With DFT-r2SCAN, we obtain for the (100) surface of YNbSi (P4/nmm) (9.9 Å film) a calculated E_g of 0.0 eV.
With DFT-HSE06, we obtain for Ca4H3F5 (No. 6) a calculated E_g of 5.9 eV.
Calculations on In5P2Sb3 (No. 44) with DFT-HSE06 yield a calculated E_g of 0.3 eV.
Calculations on the (110) intermetallic FeCo5 surface (No. 123) (3.5 Å thick film) with DFT-PBEsol yield a calculated E_g of 0.0 eV.
With evGW@r2SCAN, we obtain for NaBC (P-6m2) a calculated E_g of 1.1 eV.
With DFT-PBEsol, we obtain for a (001) thin film of intermetallic Zn3In (approx. thickness 8 Å, Pb instead of the outermost In) a calculated E_g of 0.0 eV.
Calculations on an atomically thin sheet of Al2S2Se (No. 12) (1 monolayer) with rVV10 yield a calculated E_g of 2.4 eV.
Calculations on Ba4AuPSeS (Pm) with r2SCAN0 yield a calculated E_g of 1.7 eV.
Calculations on a (100) slab of CaNiSi3 (calcium nickel silicide) (No. 107) (4.0 Å thick film) with DFT-HSE06 yield a calculated E_g of 0.0 eV.
Calculations on the (010) Pt6Ge3Si surface (No. 38) (5.2 Å thick film) with r2SCAN+SOC yield a calculated E_g of 0.0 eV.
With SG4, we obtain for a (001) thin film of Pb8Te (lead telluride) (approx. thickness 10 Å, Ge instead of the outermost Pb) a calculated E_g of 0.0 eV.
With HISS, we obtain for the (001) intermetallic HfPdAu2 surface (No. 59) (10.0 Å thick film) a calculated E_g of 0.0 eV.